Task: estimate the DFT (r2SCAN) result for the nitrogen-on-oxygen substitutional defect in amorphous indium-gallium-zinc oxide (In:Ga:Zn molar ratio of 10:1:1) (parent site O, CN = 4: Zn (2.03 Å), In (2.13, 2.16, 2.37 Å)) (remark: a learned potential made the glass; not checked against measurements, and a related check on crystals missed; a single hole may be bound too weakly; one site in one model; includes a lasting rearrangement of the glass).
Answer: effective correlation energy U_eff -0.16 eV

Task: estimate the HISS result for O interstitial near the amorphous Al2O3/amorphous InGa3Zn2O8 interface (within amorphous Al2O3, 2.9 Å off interface 2, attached to 4 Al in charge state q = +2, to 3 Al in charge state q = -2) (remark: one site in one model; the same calculation in HSE06 missed its lab check).
Answer: effective U for charge state 0 1.77 eV and effective U for charge state -1 -0.46 eV

Task: estimate the HISS result for amorphous Ga2O3 containing an O_i defect (at a site where it relaxes in charge state 0 to a peroxide ion, with O–Ga bonds of 1.89 and 2.02 Å on one O and 1.88 and 2.05 Å on the other) (remark: a learned potential made the glass; not checked against measurements, and a related check on crystals missed; a single hole may be bound too weakly; one site in one model).
Answer: effective correlation energy U_eff -1.15 eV

Q: What does HISS give for O interstitial in amorphous In-Ga-Zn-O (In:Ga:Zn = 1:3:6) (at a site where it rests at charge 0 as a peroxide ion, with O bonded to Ga at 1.92 Å, Zn at 2.13 Å, Zn at 2.19 Å, and O bonded to Zn at 2.08 Å, Ga at 2.08 Å) (remark: a learned potential made the glass; not checked against measurements, and a related check on crystals missed; a single hole may be bound too weakly; one site in one model; includes a lasting rearrangement of the glass; a lower form of another sort isn't counted)?
A: The effective correlation energy U_eff is -0.96 eV.

Task: estimate the hybrid DFT (HSE06) result for H at an interstitial site near the interface between HfO2/SiO2 and strained Si0.5Ge0.5(001) (in-plane lattice parameter of Si) (0.3 Å into the Si0.5Ge0.5 from interface 1, the upper (001) face of Si0.5Ge0.5 against SiO2, bonded to 1 Ge + 1 Si at charge +1, bonded to 1 Si at charge -1) (remark: one site in one model; a lower state of another sort isn't counted; this method missed its lab check).
Answer: effective U for charge state 0 -0.22 eV

Q: What does HSE06 (relaxed in HSE06) give for nitrogen incorporated in place of oxygen in a low-density amorphous InGaZnO4 network (mass density 5.24 g/cm³) (where the host O had one 2.00 Å bond to Zn and two bonds to In of 2.04 and 2.05 Å) (remark: a learned potential made the glass; not checked against measurements, and a related check on crystals missed; one site in one model)?
A: The effective correlation energy U_eff is -0.28 eV.

Q: What does DD-PBE0 give for interstitial O2 in a-InGaZnO with In:Ga:Zn = 2:3:1 (adjacent to a void, where the charge 0 state is a triplet O2 molecule with no metal bound to either O) (remark: a learned potential made the glass; not checked against measurements, and a related check on crystals missed; one site in one model; includes a lasting rearrangement of the glass)?
A: The effective correlation energy U_eff is -0.02 eV.

Q: What does TASK give for a C dangling bond (backed by three Si, a C adatom on the hollow site) near the interface of SiO2 on the polar faces of 4H-SiC (model 3) (0.4 Å into the amorphous SiO2 from interface 1, the Si face, (0001), of 4H-SiC against SiO2) (remark: one site in one model; the same calculation in HSE06 missed its lab check)?
A: The effective U for charge state 0 is 1.92 eV.